Crystal & Theory & Interfacial energy γ [J/m^2] \\
\hline
PdSn$_3$ on an InP(100) substrate & DFT (r2SCAN) & 0.74 \\